Calculated properties

Calculations on Mo4Rh5Zn (space group P4/mmm) with PBEsol yield a mean density of states in a window of roughly ±0.2 eV centred on EF of 0.552 states/eV per atom.

With MS0, we obtain for ordered InP0.5Sb0.5 (space group P2_1/m) a mean density of states in a window of roughly ±0.2 eV centred on EF of 0.379 states/eV per atom.

Calculations on Pt5Al (space group P4/mmm) with LDA+SOC yield a mean density of states in a window of roughly ±0.2 eV centred on EF of 1.007 states/eV per atom.

With HSE06, we obtain for the (001) surface of Co2PtNi2 (space group C2/m) (12.1 Å film) (remark: doubtful: the run may have ended in a false, metastable or unconverged electronic or spin state) a mean density of states in a window of roughly ±0.2 eV centred on EF of 0.255 states/eV per atom, a spin polarization around the Fermi energy of -18.48 % and a maximum site-projected spin moment of 2.240 μ_B.

Calculations on CaCu2Si(11-20) surface (space group R-3m) (8.1-Å-thick slab) with LDA yield a mean density of states in a window of roughly ±0.2 eV centred on EF of 0.396 states/eV per atom.

Calculations on Fe2IrRh6(001) surface (space group C2/m) (6.4-Å-thick slab) with r2SCAN+rVV10 yield a mean density of states in a window of roughly ±0.2 eV centred on EF of 1.271 states/eV per atom, a spin polarization around the Fermi energy of 4.18 % and a maximum site-projected spin moment of 3.428 μ_B.

Calculations on LaZr2Ir2(100) surface (space group I4/mmm) (4.5-Å-thick slab) with BEEF-vdW yield a mean density of states in a window of roughly ±0.2 eV centred on EF of 1.082 states/eV per atom.

Calculations on the (110) surface of TaPd2Cu (space group P4/mmm) (4.0 Å film) with rMS-RPBEl yield a mean density of states in a window of roughly ±0.2 eV centred on EF of 0.905 states/eV per atom.

With rev-vdW-DF2, we obtain for W7Ag (space group Cmmm) a mean density of states in a window of roughly ±0.2 eV centred on EF of 0.494 states/eV per atom.

With r2SCAN, we obtain for a (001) film of Ni3GeSi2 (about 8 Å thick ({101} on the underlying tetragonal axes), with Pt for the outermost Ni) a mean density of states in a window of roughly ±0.2 eV centred on EF of 0.428 states/eV per atom.

Calculations on Mg8La(110) surface (space group I4/mmm) (13.6-Å-thick slab) with LDA yield a mean density of states in a window of roughly ±0.2 eV centred on EF of 0.636 states/eV per atom.

With LDA, we obtain for HfRhSi(010) surface (space group Pnma) (7.8-Å-thick slab) a mean density of states in a window of roughly ±0.2 eV centred on EF of 0.857 states/eV per atom.